Computed values

Crystal & Space group & Theory & Result \\
\hline
Sc$_{3}$Ni$_{2}$In & P4/mmm & r2SCAN & reflectance (450 nm) 41 %; reflectance (550 nm) 41 %; reflectance (633 nm) 40 %; reflectance (650 nm) 41 % \\
KZrSe2F & P21/m & r²SCAN+rVV10 & energy of formation -2.25 eV per atom \\
Rh$_{3}$IrB$_{3}$ & R$\bar{3}$ & r2SCAN & states at the Fermi level 0.44 per eV per atom \\
ordered Mg$_{0.5}$Zn$_{0.5}$Au & P6$_{3}$/mmc & r2SCAN & mean Bader basin volume (Mg) 6.2 Å³; mean Bader basin volume (Au) 25.5 Å³; mean Bader basin volume (Zn) 14.1 Å³ \\
Ti$_{2}$NbAs$_{2}$ & P4/mbm & r2SCAN & bulk modulus 153 GPa \\
Hf$_{2}$InC & R3m & r2SCAN & elastic constant (C11) 292 GPa; elastic constant (C12) 69.2 GPa; elastic constant (C13) 61.3 GPa; elastic constant (C33) 264 GPa; elastic constant (C44) 81.5 GPa; elastic constant (C14) -2.9 GPa \\
MnRh$_{3}$Zn$_{4}$ & P4/mmm & r2SCAN & states at the Fermi level per eV per atom of its element (Mn 3d) 0.32; states at the Fermi level per eV per atom of its element (Rh 4d) 0.56; states at the Fermi level per eV per atom of its element (Zn 3d) 0.014 \\
Hf$_{5}$Mn$_{4}$Co & P4/mmm & r2SCAN & net moment 0.53 μB per atom \\
Tl2Y2US6 & C2/m & r²SCAN+rVV10 shifted to the HSE06 gap & calculated onset above band gap 0.17 eV; onset of direct absorption at 10 per μm 4.33 eV; direct absorption at 589 nm 0.00 per μm; efficiency of an ideal solar cell 0.5 μm thick by direct absorption 4.3 % \\
Cs$_{4}$HSeBr & I4mm & r²SCAN+rVV10 & distance to the next valence band 0.13 eV \\
C24H44N2O4 & P-1 & r²SCAN+rVV10 & electrons per atom (filled shells, N 2p) 3.6; band centre from the valence band top (filled shells, N 2p) -4.12 eV \\
HfTiAg2Ge4 & P4mm & r2SCAN & states at Fermi level with spin-orbit coupling 0.40 per eV per atom \\
Ba$_{3}$Pd$_{9}$SbP$_{2}$ & P$\bar{3}$m1 & r2SCAN & absorption of a small sphere in water (400 to 700 nm) 18 μm²/μm³; absorption of a small sphere in water (700 to 1350 nm) 8.1 μm²/μm³ \\
Ta3GaC & Cmcm & r2SCAN & mean Bader basin volume (Ta) 14.8 Å³; mean Bader basin volume (Ga) 17.3 Å³; mean Bader basin volume (C) 11.2 Å³ \\
Na$_{2}$BaCeF$_{8}$ & I$\bar{4}$m2 & HSE06 & calculated band gap 4.71 eV \\
C11H15NO7S2V & P-1 & r²SCAN+rVV10 shifted to the HSE06 gap & refractive index at long wavelengths 1.71; electronic permittivity 2.93; refractive index at 589 nm 1.74; birefringence at long wavelengths 0.191; birefringence at 589 nm 0.208; Abbe number 34 \\